Calculated properties

compound	system	functional	remark	CBM depth below vacuum [eV]
ordered InSe0.5S0.5	nanosheet	DFT (r2SCAN)	doubtful	4.45